Calculated properties

- Cu (Fm-3m, #225), Si randomly substituted for Cu, N_defects/N_sites = 5.8/100: GGA-PBEsol mass per unit volume 8.99 g/cm³, ΔV/V0 vs. the defect-free crystal with equal site count (uncertainty ≥ 0.5 percentage points) 0.8 %
- 2H-WS2 (P63/mmc) with a substitutional As_S density of 7.7×10²⁰ cm⁻³ (2.08% of the S sublattice), layered bulk, neutral dopants in a periodic supercell, undoped r2SCAN+rVV10 lattice parameters, without SOC: r2SCAN on r2SCAN+rVV10 geometries (remark: the same calculation in HSE06 missed its lab check) rigid-band optical effective mass of the undoped host along the c axis at the same hole density 0.957 m₀, Drude optical mass transverse to c for the rigid valence bands of the undoped host with the same number of holes 0.728 m₀
- SiC (P63mc), 4H polytype, in tension along [2-1-13], other stresses relaxed: r²SCAN E (small strain) 523 GPa
- CH3CO* → CH3C* + O* on Mo(321): harmonic transition-state theory on optB88-vdW//rev-vdW-DF2 (remark: the same calculation in rev-vdW-DF2 missed its lab check on barriers) lg(k_fwd/s⁻¹) at 200 °C 10.8, lg(k_fwd/s⁻¹) at 300 °C 11.2, lg(k_fwd/s⁻¹) at 400 °C 11.4, log10(k_rev/s⁻¹) at 300 °C, per site at unit coverages -1.6
- β-Si3N4 (P63/m, #176), tantalum-for-silicon substitution, defects of charge +1 at 1 × 10²⁰ cm⁻³, no scattering by free electrons or holes: HSE06 (partly with r2SCAN force constants) + T-matrix and Boltzmann transport (remark: the same calculation in r2SCAN missed its lab check on dopants that give free carriers; this method makes the pure crystal's conductivity far too high) mean phonon-defect scattering rate at 2 THz (mass perturbation only) 6.2 ns⁻¹, mean phonon-defect scattering rate at 3 THz (mass perturbation only) 84 ns⁻¹, mean phonon-defect scattering rate at 4 THz (mass perturbation only) 360 ns⁻¹, mean phonon-defect scattering rate at 6 THz (mass perturbation only) 150 ns⁻¹, mean phonon-defect scattering rate at 8 THz (mass perturbation only) 84 ns⁻¹, mean phonon-defect scattering rate at 12 THz (mass perturbation only) 71 ns⁻¹
- unsupported 2-cation-layer (001) slab cleaved from ferroelectric o-Hf0.5Zr0.5O2 (Pca21), polar axis along c, alternating Hf and Zr planes, 2 H2O adsorbed on each surface and 1 H⁺ transferred from the positive to the negative surface per 26 Å² cell: HSE06 on r2SCAN+rVV10 geometries (remark: not checked against measurements; sensitive to the arrangement of H; the k-mesh can miss a band edge) electron affinity χ of the positively poled surface, referenced to the bulk conduction band minimum 1.08 eV, bulk-based EA of the negatively polarized surface 1.22 eV
- hydrogenated amorphous silicon nitride (SiN:H) with 20% H (modelled as Si44N62H26), reaction Si-N + HF → Si-F + H-N of one molecule with one Si-N bond, at one 1.86 Å bond picked for a low product, with the attacked Si bonded to 4 N, and the leaving N to 3 Si at angles of 120° and 128° to the bond: PBE0-D3(BJ) on r2SCAN+rVV10 geometries (remark: not checked against measurements; the glass is a bond-switching model) pre-reaction complex (PRC) formation energy from the free gas molecule and the empty glass host 0.15 eV
- the reaction Ru(C2H5)* + O* → Ru(CH3CH)* + OH* on Ru(0001): harmonic transition-state theory on RPBE//rev-vdW-DF2 log₁₀(k1/s⁻¹), forward step, per site with θ = 1 for each adsorbed reactant, T = 200 °C -3.8, log₁₀(k1/s⁻¹), forward step, per site with θ = 1 for each adsorbed reactant, T = 300 °C -0.9, log₁₀(k1/s⁻¹), forward step, per site with θ = 1 for each adsorbed reactant, T = 400 °C 1.1, log10(k_rev/s⁻¹) at 300 °C, per site at unit coverages 6.2
- ZrSiO4 (I41/amd, #141), hydrogen at an interstitial site neighboring a fluorine-for-oxygen substitution, lowest-energy structure taken separately for each charge: DD-r2SCAN (remark: the pair may not be bound; not checked against measurements) (0/2+) charge transition level above the VBM 4.64 eV, pressure coefficient of the (+2/0) transition level relative to the valence band maximum -6 meV/GPa, pressure coefficient of the (+2/0) transition level relative to the conduction band, as depth below the CBM 33 meV/GPa
- an isolated pair of neutral Ge and I atoms, lowest electronic state found, head-on collision, by centre-of-mass energy: scalar-relativistic CCSD(T) (remark: not checked against measurements) distance of closest approach at 1 eV 1.940 Å, distance of closest approach at 3 eV 1.857 Å, distance of closest approach at 10 eV 1.680 Å, distance of closest approach at 30 eV 1.447 Å, distance of closest approach at 100 eV 1.152 Å, distance of closest approach at 300 eV 0.905 Å
- α-quartz SiO2 (P3221, #154), hydrogen at an interstitial site neighboring a gallium-for-silicon substitution, charge -1, spin 1/2, about C1 symmetry, nucleus: H with 1 O at 0.98 Å, part of the defect, 2.51 Å from the atom with the most spin: HSE06 (remark: this charge is never the stable one) weakest principal component of the ¹H hyperfine interaction -0.82 MHz, ¹H principal hyperfine coupling constant (intermediate in magnitude) -2.72 MHz, ¹H HFC Azz (principal value of largest magnitude) 3.65 MHz
- a-InGaZnO (In:Ga:Zn = 2:1:1), Ga atom (bonded to 4 O; 3.94 Å from the defect) at an O vacancy holding one H (charge +1; as H on metal; the missing O was bonded to 3 In and 1 Ga; nearest metals In at 2.0 Å, Ga at 2.0 Å, In at 2.7 Å, In at 3.3 Å and Ga at 3.6 Å): HSE06 on r2SCAN geometries (remark: such values missed their lab check; a learned potential made the glass) quadrupole interaction constant C_Q of the ⁷¹Ga nucleus 13.2 MHz
- AlSb (F-43m), intrinsic stacking fault on (111), under 2% tensile biaxial strain in the plane: LDA on r2SCAN geometries potential energy offset for electrons across the fault, cation-face side minus anion-face side 0.015 eV
- P42/nmc-phase HfO2 whose cation sites are 6.25% Sc and whose O sites are 1.56% vacant, the vacancies compensating the dopant, in-plane lattice fixed to the polar phase's (111) plane at -1% biaxial strain, most stable orientation of this phase, one Hf30Sc2O63 special quasirandom structure: r2SCAN+rVV10 (remark: not checked against measurements; the tetragonal cell is distorted, and is tetragonal only on average) tr(ε∞)/3 4.71
- (0001)-oriented wurtzite Al0.67Sc0.33N between shorted (111)-oriented aluminum electrodes, 8 cation planes thick, ordered alloy with zigzag chains of the rarer cation, fcc Al strained to fit the film, abrupt single-domain model, with 1/3 F added for each outermost cation at its top interface, polarized toward the top interface, at the interface that the polarization points toward: r2SCAN+rVV10 (remark: not checked against measurements; an electrode reconstructed) interfacial F–Al contact density (F in the film, Al in the electrode) 3.6 per nm², shortest F(film)–Al(electrode) distance 1.78 Å, mean contact distance d(F_film–Al_electrode) 1.78 Å, interfacial Sc–Al contact density (Sc in the film, Al in the electrode) 10.9 per nm², shortest Sc(film)–Al(electrode) distance 3.28 Å, mean contact distance d(Sc_film–Al_electrode) 3.30 Å
- Hf(OiPr)4 adsorbed on bare β-Mo2N(001), non-dissociative adsorption, θ = 0.69 nm⁻²: rev-vdW-DF2 (remark: the same calculation in r2SCAN+rVV10 missed its lab check; counts from the monomer, though the vapour can be largely dimers; the surface is metastable, as it has a lower form) adsorption energy (negative if bound) -4.09 eV